Simulation summary

DFT-r2SCAN predicts that HfZr2CoRh2Al3 (space group No. 38) has a volume of 17 Å^3/atom.

DFT-r2SCAN predicts that RhPd7Pt4 (space group P-3m1) has a volume of 15 Å^3/atom.

r²SCAN+U gives Cr2(PO4)(P2O7) (space group C2/c) a volume of 12 Å^3/atom.

DFT-r2SCAN gives Sc2Pt5Al (space group No. 55) a volume of 16 Å^3/atom.

r²SCAN+U+rVV10 gives Rb3Cu2VCl9 (space group No. 164) a volume of 23 Å^3/atom.

DFT-r2SCAN predicts that Ra2LuSbO6 (space group No. 225) has a volume of 15 Å^3/atom.

r²SCAN+U predicts that PbMnCr2O8 (space group No. 12) has a volume of 15 Å^3/atom.

DFT-r2SCAN gives CrTi3Se6 (space group R-3) a volume of 21 Å^3/atom.

r²SCAN+U gives K6MnF8 (space group Fm-3m) a volume of 19 Å^3/atom.

r²SCAN+U+rVV10 predicts that RbSrVCl6 (space group P312) has a volume of 31 Å^3/atom.

DFT-r2SCAN predicts that Mg2AuIn2 (space group No. 139) has a volume of 22 Å^3/atom.

DFT-r2SCAN predicts that NbRuB3 (space group No. 63) has a volume of 9 Å^3/atom.

DFT-r2SCAN gives NaMg2GaS4 (space group No. 121) a volume of 23 Å^3/atom.

DFT-r2SCAN gives Y4AsS3 (space group No. 139) a volume of 22 Å^3/atom.

r²SCAN+rVV10 gives Sr3ZnBi (space group No. 12) a volume of 38 Å^3/atom.

DFT-r2SCAN predicts that Li5ScO4 (space group No. 10) has a volume of 9 Å^3/atom.